Simulation summary

## wurtzite gallium mononitride (space group P63mc, No. 186), Li_Ga–Zn_Ga complex, lowest-energy structure taken separately for each charge
r²SCAN results
remark: not checked against measurements
algebraically smallest eigenvalue of Pij, the elastic dipole tensor, in the -1 charge state with EF at the valence-band edge (positive if the crystal expands): 1.1 eV
middle principal elastic dipole moment at charge -1, Fermi level at VBM (sign convention: positive expands the crystal): 4.6 eV
most positive principal value of the elastic dipole tensor for charge state -1, Fermi level pinned at the VBM (positive for an expansive defect): 5.7 eV

## indium gallium zinc oxide (space group P2/m, No. 10), Hf_In–Zn_Ga complex, ordered Ga and Zn rows, Q = +1, electron spin 1/2, site: In, coordination: 6 × O (d_avg = 2.19 Å), pseudo-Cs symmetry
HSE results
N↑ − N↓ summed over all Ga atoms: -0.01 electrons
N↑ − N↓ summed over all Hf atoms: 0.00 electrons
N↑ − N↓ summed over all In atoms: 0.00 electrons
N↑ − N↓ summed over all O atoms: 1.01 electrons
N↑ − N↓ summed over all Zn atoms: 0.00 electrons

## [Pt(C2H4NO2)(OH)3(H2O)] in aqueous solution, octahedral, singlet, ligand bound by 1 amine N and 1 carboxyl O; ligand, in any protonation state: glycinate
B3LYP-D4/C-PCM with no outer waters results
length of the O–H bond to the most positive H atom: 0.975 Å
zero-point vibrational energy (ZPVE): 362.6 kJ/mol
CN of Pt: 6

## alpha-quartz silicon(IV) oxide, Al_Si–H_i complex, total magnetic moment 1 μB for q = +1 and 0 μB for q = 0
HSE results
remark: such values missed their lab check
ħΩ (charge +1, +1/0 configuration coordinate): 29 meV
relaxation energy in charge state 0, from the equilibrium geometry of charge state +1: 1.24 eV
Huang-Rhys parameter for charge state 0, from the relaxed geometry of charge state +1: 27
ħΩ (charge 0, +1/0 configuration coordinate): 37 meV
emission FWHM at 0 K for electron capture in charge state +1: 0.67 eV

## reaction Rh(MeCp)(chd)* → Rh(cyclo[CH2CHCHCHCHCH])(MeCp)* + H* on Rh(211) precovered with 1.7 (MeCp) per nm², 1.78 nm² cell, chd: 1,3-cyclohexadiene
RPBE//rev-vdW-DF2 results
remark: the layer has a lower arrangement that the search missed; the barrier may be too high, as the path starts above the reactants' lowest state; the saddle has no imaginary mode on a rigid slab; DFT didn't follow the whole path
ETS − E(gas-phase reactant): 2.39 eV

## wurtzite aluminium nitride, Y_Al–H_i complex, charge 0, spin 1/2, about Cs symmetry, nucleus: N with 4 Al at 1.89 to 1.93 Å and 1 H at 2.04 Å, 2.04 Å from the atom with the most spin, mean of 2 alike
HSE results
remark: this charge is never the stable one
a_iso(¹⁴N): 16.2 MHz
axial part b of the ¹⁴N hyperfine interaction (A∥ = a_iso + 2b): 4.71 MHz
¹⁴N quadrupole coupling constant e²qQ/h: 0.31 MHz
ηQ: 0.47
Voronoi atomic spin population ρ: 0.086 electrons
s contribution to the site's PAW-sphere spin magnetisation: 0.007 electrons

## glassy Ga2O3, O atom (bonded to 3 Ga at 1.81 to 1.95 Å), melt-quench model no. 7, without defects
r²SCAN results
remark: such values missed their lab check; a learned potential made the glass
¹⁷O quadrupole coupling constant (C_Q): 5.88 MHz
asymmetry parameter η of the electric field gradient tensor: 0.69

## the gas-phase ligand exchange RuH2(O)F2 + SiH4 → RuH3(O)F + SiH3F
PW6B95-D3(BJ)//ωB97X-D3(BJ) results
remark: not checked against measurements; a species has a lower, rearranged form
heat of reaction ΔH at 298 K: -151.9 kJ/mol

## zincblende aluminium arsenide, Re_Al
r2SCAN with HSE06 band edges results
remark: such peaks were too low in GaN
luminescence band maximum for radiative capture of an electron by the defect with charge +1: 1.11 eV

## gaseous V(O)Me3, name: trimethyloxovanadium
binary-encounter-Bethe (BEB) theory on G0W0 levels//ωB97X-D3(BJ) results
remark: not checked against measurements
peak value of the total electron ionisation cross-section Q_ion: 15.3 Å²
position of the maximum in the electron ionisation cross-section: 77 eV

## gas-phase dissociative electron attachment e⁻ + ZrH(vinyl)3 → ZrH(vinyl)2⁻ (rearranged) + C2H3
PBE0-D3(BJ)//ωB97X-D3(BJ) results
remark: not checked against measurements; a ground state's spin is unsure
thermodynamic threshold (T = 0 K): 2.78 eV

## bare Ru(0001), ordered monolayer of C6H6O (R-OH → RO* + ½ H2, R = phenyl), 4.54 molecules per nm², 2 per cell
optB88-vdW on rev-vdW-DF2 geometries results
remark: not checked against measurements
average reaction energy per adsorbate (uncoated surface and gas as reference, negative = favourable): -1.12 eV

## wurtzite ZnO (space group P63mc), S on O's site next to a vacancy of O, net spin 1 μB at charge +1 and 0 μB at charge 0
HISS results
remark: one charge is never the lowest (negative U); such values missed their lab check
PL FWHM (0 K, hole capture, initial charge 0): 0.41 eV

## Pmc21 MgZnO2 doped with 2.6×10^21 cm^-3 In on Zn sites (12.5% substitution), ordered alloy, periodically repeated neutral dopants, lattice constants fixed at the undoped r2SCAN values, no SOC
r²SCAN results
remark: not checked against measurements
number of conduction-band electrons per donor: 1

## bare W(110) slab, C atom (bonded to 2 H and C, and to 2 W of the surface) of intact adsorbed C2H4, θ = 0.88 nm⁻²
r2SCAN ΔSCF on r2SCAN+rVV10 geometries results
remark: its lab check passed, but had no case like this
EB(C 1s) (EF = 0, calibrated to one experimental line): 284.09 eV

## Ti2AlN (space group P63/mmc), Cl migration by the interstitial mechanism
r2SCAN+rVV10 on rescaled r2SCAN geometries results
remark: not checked against measurements
energy barrier to diffusion parallel to the (001) plane uncorrected for zero-point vibrations: 1.49 eV
activation energy for migration in the (001) plane including r2SCAN zero-point energy: 1.47 eV

## S replacing Co at the coincident-site interface formed by Si-terminated CoSi2(111) and Ta-terminated WC-type TaN(0001), 1 solute per 0.86 nm², 7:12 surface unit cell match, twist angle 10.9°, TaN strain -2.2% and -2.2%
GGA-PBEsol results
remark: not checked against measurements; an idealized interface, with no sites tried inside the TaN
impurity segregation energy at the most favourable site with respect to a substitutional lattice site in bulk CoSi2 (negative = exothermic): -0.19 eV

## intermediate of the gas-phase ligand exchange Cu(dmap)2 + SiH2I2 → Cu(dmap)I + SiH2IOCH(CH2N(CH3)2)(CH3), doublet, with both the old and the new bonds; dmap: 1-dimethylamino-2-propoxide
PW6B95-D3(BJ)//ωB97X-D3(BJ) results
remark: not checked against measurements
enthalpy change from the free reactants at 298 K: -77.1 kJ/mol

## TaN (space group P-62m), interstitial Br, most stable site, Br takes a site of N and pushes that atom out, Br next to 5 Ta and 4 N, host N displaced off the lattice sites, Br taken from Br2 gas
PBEsol on rescaled r2SCAN geometries results
remark: not checked against measurements; the small cell strains the interstitial, raising its energy
E_sol (no ZPE): 8.64 eV
energy of dissolution (r2SCAN ZPVE included): 8.68 eV

## Ba- and Nb-codoped o-HfO2 (Pca2₁), Ba at 6.25% and Nb at 12.5% of the cation sublattice, 0 GPa, one Hf26Nb4Ba2O64 quasirandom supercell, spatially uniform +P to −P switching, cross-plane oxygen motion through Pbcm
r2SCAN+rVV10 results
average anion displacement relative to the cations: 0.655 Å
average dynamical charge per anion along the switching path: -2.07 e

## rhenium (space group P63/mmc, No. 194), diffusion of interstitial carbon, fast-diffusion direction, parallel to the (001) plane
RPBE + harmonic transition-state theory on rescaled r2SCAN geometries and vibrations results
remark: the same calculation in r2SCAN missed its lab check on diffusivities
log₁₀ D (D in m²/s) at 100 °C: -37.9
log₁₀ D (D in m²/s) at 400 °C: -23.6
log₁₀ D (D in m²/s) at 800 °C: -16.9
activation energy for diffusion from the Arrhenius slope at 400 °C: 2.39 eV
log₁₀[D₀/(m² s⁻¹)] at 400 °C: -5.7

## As_Si point defect near the Si4O5N2/Si(001) interface, z = 1.6 Å into a-Si4O5N2 (z = 0 at interface 2), bonding neighbors: 1 N, 3 O
HSE results
remark: one site in one model; includes a wider rearrangement of the stack; not converged with the cell's size; this method missed its lab check
defect effective U parameter centered on charge state 0: 0.48 eV

## the aqueous cleavage of the Si-N bond of SiF3-NHSi(CH3)3 (a cluster model of SiCN) by HF2⁻, 3 further explicit waters, etchant at 1 mol/L, associative path
PBE0-D3(BJ)/SMD//B3LYP-D4 results
remark: this method missed its lab check; ωB97M-V's Si-N barriers are far below those from measured etch rates
ΔG‡(25 °C, largest rise from reactants or any earlier minimum): 34.7 kJ/mol
base-10 logarithm of the per-bond Eyring rate in s⁻¹ at 25 °C and an etchant concentration of 1 mol L⁻¹: 6.7

## zirconium(IV) silicate (space group I41/amd, No. 141), V_O–H_i complex, charge 0, spin 1/2, about Cs symmetry, nucleus: H with 1 Si at 1.47 Å and 1 Zr at 2.36 Å, part of the defect, 2.81 Å from the atom with the most spin
HSE results
remark: this charge is never the stable one
smallest-magnitude principal value of the ¹H hyperfine tensor: -12.1 MHz
intermediate-magnitude principal value of the ¹H hyperfine tensor: 15.7 MHz
¹H principal hyperfine coupling constant (largest in magnitude): -19.2 MHz